Calculated properties

Within r2SCAN+rVV10, CuN4O10 (space group P21/m) is found to have a bulk modulus of 26 GPa.